Simulation summary

At the ωB97X-D3(BJ) level, gaseous Ru(CO)3(PH3) (name: tricarbonyl(phosphine)ruthenium) shows a Hirshfeld charge on the Ru atom of 0.10 e, a least positive Hirshfeld charge on one carbonyl ligand of -0.13 e, a most positive Hirshfeld charge on one carbonyl ligand of -0.05 e and a Hirshfeld charge on the phosphine ligand of 0.21 e.
According to r²SCAN+rVV10, the etch step F2(g) → F (on a further Si and a further Si) + F (on the site's neighbour Si), with the surface's Si-Si parted (the first reaction of F2 near the Si-Si dimer bond of (*Si)2(*SiF)SiF; biaxially strained by -2%) on Si(100)-(2×1), with one F on each dimer atom (1.14 nm² cell) (remark: not checked against measurements) has an adsorption energy before reaction (negative if bound) of -0.14 eV and a reaction energy (from the separated reactants to the product) of -6.74 eV.
At the RPBE//rev-vdW-DF2 level, SiFI2 adsorbed on Ru/Si-terminated CsCl-type RuSi(110) (remark: the same calculation in rev-vdW-DF2 missed its lab check) shows a formation energy (against HF(g), SiH4(g), HI(g) and H2(g)) of -3.27 eV.
At the rev-vdW-DF2 level, the band of the O-H stretch of weakly hydrogen-bonded OH bonded to Si (one mode per cell) at the reacting site after the step O-HfCl3* + N2H4 → O-HfCl2(NHNH2)* + HCl (earlier: HfCl4 binds at O-H and loses Cl as HCl) on low-cristobalite SiO2(101) (single-silanol coverage: 4.9 nm⁻²) (computational cell 1.6 nm² in area) (remark: the product may have lower forms) shows a mean length of the stretching bonds of 0.976 Å.
At the r²SCAN+rVV10 level, Al0.75Sc0.25N in the flat-layer P6_3/mmc-type hexagonal structure (planarity imposed), 2.08% of cation sites occupied by La (σ = 0, single SQS configuration, Al35Sc12LaN48) shows an effective coordination number of Al of 4.5, a mean bond length of Al of 1.971 Å, an effective coordination number of Sc of 4.8, a mean bond length of Sc of 2.106 Å, an effective coordination number of La of 4.9 and a mean bond length of La of 2.298 Å.
At the HISS level, vacant O site near the boundary between non-crystalline HfO2 and non-crystalline InGa3Zn2O8 (a-HfO2 side, 3.0 Å from interface 2, site with 3 Hf nearest neighbors, Fermi level at the valence band maximum of a-InGa3Zn2O8, O2 molecule reference) (remark: one site in one model; not checked against measurements) shows a formation energy (charge +1) of 2.19 eV and a formation energy (charge 0) of 6.63 eV.
At the HSE06 level, interstitial carbon close to the interface of SiO2 with the (11-20) face of 4H-SiC (in a-SiO2, 0.9 Å from interface 1, bonded to 1 C + 2 Si for q = +2 and 1 C + 2 Si for q = -2) (remark: one site in one model; the defect moves or rebonds away from this site; this method missed its lab check) shows an isotropic C-13 hyperfine coupling of the atom with the most spin (charge state -1) of 84.3 MHz.
According to B3LYP-D4/C-PCM, the aqueous cleavage of the Si-O bond of Si(OH)-O at a corner of the prism Si6O9, on the edge between its two triangles, whose other corners bear H (a cluster model of SiO2) by water (helped by H3PO4) (with 3 extra explicit water molecules and 1 M etchant, via an associative route) (remark: this method missed its lab check) has a Gibbs energy rise at 25 °C (between the two points that set ωB97M-V's barrier) of 88.6 kJ/mol.